First-principles data

Q: What does r2SCAN meta-GGA give for ordered Ga₀.₅Al₀.₅Sb₀.₂₅P₀.₂₅As₀.₅ (C2)?
A: The energy relative to the Fmm2 order is 8.653 meV/atom.

Q: What does DFT (PBE) give for In2Al2As3P (Pmm2)?
A: The energy relative to the Fmm2 order is 0.206 meV/atom.

Task: estimate the MACE-MPA-0 (machine-learned potential) result for ordered Ta₀.₂₅Nb₀.₇₅N (P6̄m2).
Answer: energy relative to the Fmm2 order 0.420 meV/atom

Q: What does DFT (PBE) give for Na₃PS₂Se₂ (P2₁) (remark: doubtful: it includes the strain energy of another functional's geometry)?
A: The energy relative to the Fmm2 order is 5.395 meV/atom.